First-principles data

trigonal CdMg5S5Se (space group P3m1, trigonal); PBEsol (remark: without LO-TO splitting); highest zone-center phonon 388 cm⁻¹